Calculated properties

| formula | space group | case | theory | remark | result |
|---|---|---|---|---|---|
| the reaction Mo(PF3)5* → Mo(PF3)4* + PF3* on Mo/Si-terminated tetragonal MoSi2(110) | - | - | r2SCAN+rVV10//rev-vdW-DF2 | this method puts whole depositions too far uphill | reaction energy (each species adsorbed separately) -2.23 eV |
| Ni$_{2}$Si | Pnma, orthorhombic | vacancy-assisted molybdenum migration, Ni-site species + V_Ni pair, cell setting b < a < c, chemical-potential range cut off by elemental precipitation or spontaneous vacancies, stability against other compounds not imposed | r2SCAN | this method missed its lab check; diffusion in real samples may be far faster | activation energy of diffusion with equilibrium vacancies (Ni-rich) 2.85 eV; activation energy of diffusion with equilibrium vacancies (Si-rich) 2.06 eV |
| N-covered Rh(111) at a coverage of 8.0 N atoms/nm², starting from the clean surface | - | reaction N(g) → N(surface), cell area 0.75 nm² | RPBE//r2SCAN+rVV10 | r2SCAN+rVV10 missed its lab check; r2SCAN+rVV10's magnetism here may be an artefact | mean reaction energy (from zero up to this coverage) -4.62 eV |
| Al(Me-amd)Cl adsorbed on Al/Cu-terminated θ-CuAl2(101) | - | Me-amd: N,N'-dimethylacetamidinate | rev-vdW-DF2 | this method missed its lab check | formation energy (against Al(s), CH4(g), NH3(g), HCl(g) and H2(g)) 1.04 eV |
| bixbyite In2O3 | Ia-3 | Zn on In's site next to Zr on In's site, charge +1, spin 1/2, on the In site with 6 O at a mean 2.19 Å and the In site with 6 O at a mean 2.19 Å, about C1 symmetry, nucleus: In with 6 O at 2.12 to 2.26 Å, 2.26 Å from the atom with the most spin | HSE06 | the isotropic part lacks core polarization | principal ¹¹⁵In hyperfine value (smallest in size) -57.6 MHz; principal ¹¹⁵In hyperfine value (middle in size) -59.9 MHz; principal ¹¹⁵In hyperfine value (largest in size) -65.7 MHz |
| near-interface trivalent germanium (two Ge back bonds, one O back bond), GeO$_{2}$ on Ge(001) | - | 0.9 Å into the Ge from interface 1, total charge 0, reaction: Ge-H + NH3 → Ge-NH2 + H2 | RPBE | one path at one site in one model; the bonds that change differ from those named; an end point may not be fully relaxed; may include a change elsewhere in the stack; more than one step, with one saddle converged; the path dips below its start; not checked against measurements | forward barrier 1.26 eV |
| P42/nmc ZrO$_{2}$ containing 1.56% uncompensated V_O per O site | - | Zr$_{32}$O$_{63}$ cell, energetically most favorable orientation of this phase when held to the polar phase's (001) plane at 0% equibiaxial strain | PBEsol | the same calculation in r2SCAN+rVV10 missed its lab check | energy relative to the polar Pca21 film 31.5 meV per formula unit |
| amorphous In-Ga-Zn oxide (In:Ga:Zn = 1:4:1) | - | O atom (neighbours Ga at 1.86 Å (which has 4 O), Ga at 1.89 Å (3 O), Zn at 1.98 Å (4 O); 3.09 Å from the defect) at an O vacancy holding one H (charge 0; as H on metal; the missing O was bonded to 3 Ga; nearest metals Ga at 1.8 Å, Ga at 2.1 Å, Ga at 2.3 Å, Zn at 2.8 Å and Ga at 3.1 Å) | r2SCAN | not checked against measurements; a learned potential made the glass; this form is never the stable one in HSE06 | isotropic ¹⁷O hyperfine coupling -97.0 MHz; principal ¹⁷O hyperfine value (smallest in size) -87.0 MHz; principal ¹⁷O hyperfine value (middle in size) -88.0 MHz; principal ¹⁷O hyperfine value (largest in size) -115 MHz |
| clean (111)B surface of GaAs with 2×2 reconstruction | - | reaction H2S(g) → SH* + H* (dissociative adsorption) at two atoms of one trimer (bare As and bare As), surface supercell of 1.66 nm² | r2SCAN+rVV10 | this method missed its lab check on barriers; other bonds change too | reverse barrier 0.20 eV |
| monoclinic HfO$_{2}$ | P2$_{1}$/c, monoclinic | silicon-carbon pair (Si$_\text{Hf}$–C$_\text{O}$), charge -1, spin 1/2, on the O site with 4 Hf at a mean 2.20 Å, about C1 symmetry, nucleus: Hf with 6 O at 2.05 to 2.30 Å and 1 C at 2.51 Å, 2.51 Å from the atom with the most spin | DD-PBE0 on HSE06 geometries | this charge is never the stable one | net spin on the atom (in its Voronoi cell) 0.019 electrons |
| rutile SnO$_{2}$ | - | vacancy-zinc pair (Va$_\text{O}$–Zn$_\text{Sn}$), charge +1, spin 1/2, about Cs symmetry, nucleus: Sn with 6 O at 2.06 to 2.08 Å, 4.82 Å from the atom with the most spin, mean of 2 alike | PBEsol on HSE06 geometries | - | net spin on the atom (in its Voronoi cell) 0.000 electrons |
| gaseous GaMe(OSiH3) | - | name: methyl(siloxo)gallium | binary-encounter-Bethe (BEB) theory on G0W0 levels//ωB97X-D3(BJ) | not checked against measurements | electron-impact ionization rate coefficient (Maxwellian electrons, kT = 2 eV) 4e-16 m³/s; electron-impact ionization rate coefficient (Maxwellian electrons, kT = 3 eV) 2.9e-15 m³/s; electron-impact ionization rate coefficient (Maxwellian electrons, kT = 5 eV) 1.8e-14 m³/s; electron-impact ionization rate coefficient (Maxwellian electrons, kT = 10 eV) 8.9e-14 m³/s |
| α-cristobalite SiO$_{2}$(101) with 4.9 single Si-OH groups per nm² | - | reaction O-VOCl2* + H2O + H2O → O-VOCl(OH)* + HCl + H2O (co-reactant's ligand exchange; following O-H* + VOCl3 → O-VOCl2* + HCl; the grafted V is bonded to one O of the surface), surface supercell of 1.63 nm² | transition-state theory on HSE06-D3(BJ)//r2SCAN+rVV10 | r2SCAN+rVV10 missed its lab check on barriers; the products lie above the transition state | log10 of the rate constant of crossing the barrier in s⁻¹ (from the adsorbed state, 100 °C) 5.1; log10 of the rate constant of crossing the barrier in s⁻¹ (from the adsorbed state, 200 °C) 6.8; log10 of the rate constant of crossing the barrier in s⁻¹ (from the adsorbed state, 300 °C) 7.9; log10 of the rate constant of crossing the barrier in s⁻¹ (from the adsorbed state, 400 °C) 8.7 |
| alpha-GaN | - | hydrogen-tin pair (H$_\text{i}$–Sn$_\text{Ga}$), total magnetic moment 1 μB for q = +1 and 0 μB for q = 0, metastable configuration at q = +1 | r2SCAN | one charge is never the lowest (negative U); such barriers missed their lab check, and real ones can be far lower | classical capture barrier from the configuration-coordinate curves (electron capture at charge +1) 0.13 eV; Marcus capture barrier (electron capture at charge +1) 0.27 eV; classical capture barrier from the configuration-coordinate curves (hole capture at charge 0) 0.00 eV; Marcus capture barrier (hole capture at charge 0) 0.01 eV |
| oxygen-deficient Y-doped rutile TiO$_{2}$ (2 Ti-site Y and 1 O vacancy in 8 f.u.) | - | lowest-energy arrangement considered, (101) film with in-plane lattice parameters fixed to those of RuO$_{2}$, SG P1, axes as in ideal rutile | LDA | not checked against measurements; the rutile cell is partly reconstructed; the film keeps a shear from its dopants' order | lattice constant a 4.596 Å; lattice constant b 4.438 Å; lattice constant c 3.182 Å |
| the reaction SiHCl3* → SiHCl2* + Cl* on Ru/Si-terminated CsCl-type RuSi(110) precovered with 6.2 CO per nm² | - | 0.97 nm² cell | rev-vdW-DF2 | this method missed its lab check on clean surfaces' barriers; the surface itself rearranges; DFT didn't follow the whole path | reverse activation barrier from the separately adsorbed products 1.90 eV |